First-principles data

amorphous InGaZnO4 (cooled at 3 K/ps), nearest metal to an H on metal at interstitial H (charge -1) by r²SCAN ΔSCF (remark: not checked against measurements; a learned potential made the glass; most sites include a lasting rearrangement of the glass; most sites probably have a lower form) => In 3d ΔBE spread (1σ over the 8 selected sites that are In) 0.30 eV
am-In2O3, metal atom (of those within 4 Å) whose 1s level changes most at interstitial H (charge +1) by HSE06 ΔSCF on r²SCAN geometries (remark: not checked against measurements; a learned potential made the glass; some sites aren't minima in HSE06; some sites include a lasting rearrangement of the glass) => In 3d ΔBE spread (1σ over the 29 selected sites that are In) 0.25 eV